## Mg4Al (Immm)
LDA results
formation energy: 0.01 eV/atom

## Al₃CuPtRu (I4/mmm, tetragonal)
r2SCAN results
formation energy: -0.74 eV/atom

## Ag₂GeHgSSe₂Te (P1, triclinic)
HSE06 results
formation energy: -0.26 eV/atom

## AgCaPSr (F4̄3m, cubic)
PBEsol results
formation energy: -0.64 eV/atom